Q: What does PBE give for tetragonal perovskite barium metatitanate?
A: The energy relative to the R3m structure is 2.91 meV/atom.

Q: What does WC give for cubic strontium titanium trioxide (remark: doubtful: it includes the strain energy of another functional's geometry)?
A: The energy relative to the R3m structure is -2.53 meV/atom.

Task: estimate the PW91 result for ordered PbS₀.₅Se₀.₅ (R3̄m) (remark: doubtful: it includes the strain energy of another functional's geometry).
Answer: energy relative to the R3m structure -224.9 meV/atom

Task: estimate the PBE result for 4H-carborundum (P6₃mc) (initial symmetry P63mc, configuration 1).
Answer: energy relative to the R3m structure -0.18 meV/atom

Task: estimate the PET-OMAD-S (machine-learned potential) result for CdZnS2 (P-4m2).
Answer: energy relative to the R3m structure -14.97 meV/atom

Q: What does LDA give for nickel monoselenide (P6₃mc) (remark: doubtful: it includes the strain energy of another functional's geometry)?
A: The energy relative to the R3m structure is 170.2 meV/atom.

Task: estimate the PBE+D3(BJ) result for ordered Sn₀.₅Ge₀.₅ (P6₃mc).
Answer: energy relative to the R3m structure -26.92 meV/atom

Task: estimate the PBE+U result for lead(II) titanate (Amm2).
Answer: energy relative to the R3m structure -0.09 meV/atom

Task: estimate the r2SCAN result for tungsten(IV) sulfide (Pa3̄) (remark: doubtful: it includes the strain energy of another functional's geometry).
Answer: energy relative to the R3m structure 698.5 meV/atom

Q: What does PBEsol give for SiSn (P63/mmc) (remark: doubtful: it includes the strain energy of another functional's geometry)?
A: The energy relative to the R3m structure is 167.6 meV/atom.

Task: estimate the r2SCAN+rVV10 result for GeSb2S4 (I-4m2).
Answer: energy relative to the R3m structure 44.99 meV/atom

Q: What does rev-vdW-DF2 give for GST-124 (I4̄m2)?
A: The energy relative to the R3m structure is 108.6 meV/atom.